First-principles data

Cd2KCsP2 (space group No. 164)
functional: r²SCAN
electron effective mass: 0.08 m_e

Ba2AsP7 (space group No. 1)
functional: GGA-PBEsol
electron effective mass: 0.70 m_e

Sn3CaO4 (space group No. 190)
functional: r2SCAN+D3(BJ)-ATM
electron effective mass: 0.58 m_e

Mg2AsPSe6 (space group No. 146)
functional: rVV10
electron effective mass: 0.64 m_e

Ba2SrAs2 (space group P-3m1)
functional: GGA-PBEsol
remark: doubtful: the gap is so narrow that the bands may be inverted
electron effective mass: 0.36 m_e

As2Sb2S3Se3 (space group No. 160)
functional: TM
electron effective mass: 0.26 m_e

SrCsCO3F (space group No. 187)
functional: r2SCAN+D3(BJ)-ATM
electron effective mass: 0.53 m_e

InVAsF6 (space group No. 143)
functional: r²SCAN
electron effective mass: 1.41 m_e